Computed values

AlB2-type MgB2 (space group P6/mmm) by LDA (VWN) => density of states within about 0.4 eV of the Fermi energy 0.230 states/eV per atom
4Hb-tantalum disulfide, biaxially strained by +1% in the (0001) plane by HSE06+D3(BJ) => density of states within about 0.4 eV of the Fermi energy 0.417 states/eV per atom, strain energy per atom 3.070 meV per atom, average in-plane normal stress (+ tensile, − compressive) 2.715 GPa